Computed values

According to PBE0-D3(BJ), gaseous Ga(iPrCp) has a shortest Ga-C bond in the coordination sphere of the central atom of 2.402 angstrom, a maximum Ga-C distance between the central atom and its ligands of 2.428 angstrom, an intrinsic atomic orbital partial charge on the central gallium of 0.25 e and a q(Ga) of the central atom from Bader analysis of 0.49 e.
According to ωB97X-D3(BJ), gaseous Ga(allyl)3⁻ (doublet, anion of: tris(allyl)gallium) has a shortest Ga–C bond length (central atom to ligand) of 2.052 angstrom, a longest Ga(center)–C(ligand) distance of 3.863 angstrom, a smallest allyl-Ga-allyl angle of 84 degrees and a largest allyl-Ga-allyl angle of 114 degrees.
At the ωB97X-D3(BJ) level, gaseous GaMe2(vinyl)⁻ (doublet, anion of: dimethyl(vinyl)gallium) (remark: the ion is at best metastable) shows a shortest Ga–C bond length (central atom to ligand) of 2.012 angstrom, a longest Ga(center)–C(ligand) distance of 2.030 angstrom, a minimum C-Ga-C angle of 110 ° and a maximum bond angle θ(C-Ga-C) of 112 °.
According to ωB97X-D3(BJ), gaseous GaMe2(CH2SiMe3) (name: dimethyl(trimethylsilylmethyl)gallium) has a shortest Ga–C bond length (central atom to ligand) of 1.961 angstrom, a longest Ga(center)–C(ligand) distance of 1.972 angstrom, a minimum C-Ga-C angle of 119 ° and a maximum bond angle θ(C-Ga-C) of 120 °.
According to PBE0-D3(BJ), gaseous GaMe3(OH2) has a shortest Ga-C bond in the coordination sphere of the central atom of 1.967 angstrom, a maximum Ga-C distance between the central atom and its ligands of 1.979 angstrom, a Ga-O bond length (central atom to ligand) of 2.276 angstrom, an intrinsic atomic orbital partial charge on the central gallium of 0.90 e and a q(Ga) of the central atom from Bader analysis of 1.38 e.
At the ωB97X-D3(BJ) level, gaseous GaMe2(O2CH)⁻ (doublet, rearranged, anion of: (formato)dimethylgallium) shows a smallest Ga–C separation of 2.014 angstrom and a smallest Ga–O separation of 1.973 angstrom.
At the ωB97X-D3(BJ) level, gaseous GaMe2F⁺ (doublet, cation of: fluorodimethylgallium) shows a shortest Ga–C bond length (central atom to ligand) of 1.934 angstrom, a longest Ga(center)–C(ligand) distance of 2.266 angstrom, a d(Ga–F) of 1.708 angstrom, a θ(C–Ga–C) of 110 °, a minimum bond angle θ(C–Ga–F) of 99 ° and a widest angle at gallium between Ga–C and Ga–F bonds of 151 °.
According to ωB97X-D3(BJ), gaseous GaCpMe⁺ (singlet, cation of: (cyclopentadienyl)(methyl)gallium) has a shortest Ga–C bond length (central atom to ligand) of 1.922 angstrom, a longest Ga(center)–C(ligand) distance of 2.167 angstrom and an angle between the Ga–C bond and the Ga–Cp centroid vector of 180 °.
According to ωB97X-D3(BJ), gaseous GaMe3(C2H4)⁺ (doublet, cation of: (ethylene)trimethylgallium) has a shortest Ga–C bond length (central atom to ligand) of 1.935 angstrom, a longest Ga(center)–C(ligand) distance of 2.579 angstrom, a minimum C-Ga-C angle of 98 °, a maximum bond angle θ(C-Ga-C) of 149 °, a smallest C-Ga-C2H4 angle of 99 degrees and a largest C-Ga-C2H4 angle of 101 degrees.